Simulation summary

TlInF2 (P4mm, no. 99) by r2SCAN+rVV10 -> E_above_hull 44 meV/atom, E_coh 3.59 eV/atom, density 7.35 g cm⁻³, formation energy with SOC -1.856 eV/atom
La2InBi (Cmcm) by r2SCAN+rVV10 -> plasma frequency 1.81 eV, Fermi velocity v_F (rms) 3.33 ×10⁵ m/s, product of electrical resistivity ρ and carrier mean free path λ 53.6 ×10⁻¹⁶ Ω m², ħω_p,min 0.76 eV, maximum plasma frequency 2.19 eV, product of bulk resistivity and mean free path (ρ_0λ) along the optimal axis 38.2 ×10⁻¹⁶ Ω m²
LiTlZnTe2 (C2/m) by hybrid DFT (HSE06) -> theoretical energy gap 1.9 eV
La5Sn3N (P6_3/mcm, no. 193) by DFT (r2SCAN) -> plasma frequency 0.67 eV, Fermi velocity v_F (rms) 1.73 ×10⁵ m/s, product of electrical resistivity ρ and carrier mean free path λ 211 ×10⁻¹⁶ Ω m², ħω_p,min 0.64 eV, maximum plasma frequency 0.68 eV, product of bulk resistivity and mean free path (ρ_0λ) along the optimal axis 201 ×10⁻¹⁶ Ω m²
HfTi3Mn8 (P3m1) by DFT (r2SCAN) -> d ln M/d ln V 1.71, modulus of hydrostatic compression 88.1 GPa
Ca2Zn6In (P-3m1) by DFT (r2SCAN) -> reflectance at a wavelength of 450 nm 66 %, reflectance at a wavelength of 550 nm 73 %, reflectance at a wavelength of 633 nm 77 %, reflectance at a wavelength of 650 nm 78 %
Ni7Al3 (C2/m, no. 12) by DFT (r2SCAN) -> DOS at E_F 0.56 per eV per atom
URu3B2 (P6/mmm, no. 191) by DFT (r2SCAN) -> elastic stiffness C11 464 GPa, elastic stiffness C12 151 GPa, elastic stiffness C13 141 GPa, elastic stiffness C33 470 GPa, elastic stiffness C44 123 GPa
C4H10Cl2NOP (P21/c) by r2SCAN+rVV10 -> E_above_hull 101 meV/atom, E_coh 4.04 eV/atom, density 1.54 g cm⁻³
Mn2FeAl (Pmm2, no. 25) by DFT (r2SCAN) -> largest sphere-integrated spin magnetic moment 3.45 μB
CrNb2Te4 (C2/m, no. 12) by hybrid DFT (HSE06) -> theoretical energy gap 0.0 eV
AgVICl6 (P1, no. 1) by r2SCAN+rVV10 -> average partial charge on silver by Bader partitioning 0.59 e, average partial charge on vanadium by Bader partitioning 1.85 e, average partial charge on iodine by Bader partitioning 0.44 e, average partial charge on chlorine by Bader partitioning -0.48 e